DFT results

Q: What does DFT-r2SCAN give for diffusion of the pair of substitutional Sb and a vacancy on Si sites along the (131) twin boundary in C54 TiSi2 (with a the shortest axis and c the longest) (remark: not checked against measurements)?
A: The segregation energy relative to the same defect in bulk TiSi2 (negative = favourable) is -1.35 eV.

Task: estimate the DFT-r2SCAN result for diffusion of the interstitial C along the coincidence interface of C54 TiSi2(001) with Si-terminated 3C-SiC(111) (SiC strained 1.6% and 1% to fit a 3:7 ratio of surface cells at 10.7° rotation, in the setting with a shortest and c longest) (remark: this method missed its lab check; an idealized interface).
Answer: segregation energy relative to the same defect in bulk TiSi2 (negative = favourable) -1.90 eV

Q: What does r2SCAN+rVV10 give for diffusion of the interstitial H along the coincidence interface of C54 TiSi2(001) with two sheets of graphene (matched at 1:4 surface cells, rotated by 0.1°, graphene strained by -2.8% and -3.4%, with a the shortest axis and c the longest) (remark: the same calculation in r2SCAN missed its lab check; an idealized interface)?
A: The segregation energy relative to the same defect in bulk TiSi2 (negative = favourable) is -0.75 eV.

Q: What does RPBE give for diffusion of the pair of substitutional As and a vacancy on Si sites along the coherent interface of C54 TiSi2(001) with O-terminated α-quartz SiO2(0001) (SiO2 strained -2.9% and -3.4% to fit a 1:1 ratio of surface cells at 0.1° rotation, in the setting with a shortest and c longest) (remark: the same calculation in r2SCAN missed its lab check; an idealized interface)?
A: The segregation energy relative to the same defect in bulk TiSi2 (negative = favourable) is -2.40 eV.

Q: What does RPBE give for diffusion of the interstitial H along the coincidence interface of C54 TiSi2(001) with Ru(0001) (matched at 1:3 surface cells, rotated by 29.9°, Ru strained by 2% and 1.4%, with a the shortest axis and c the longest) (remark: the same calculation in r2SCAN missed its lab check; an idealized interface; the defect probably lies lower away from the interface)?
A: The segregation energy relative to the same defect in bulk TiSi2 (negative = favourable) is -0.11 eV.